monoclinic Zr2Ta2Si3Ge (space group Pm, #6) by r2SCAN meta-GGA → computed bandgap energy 0.00 eV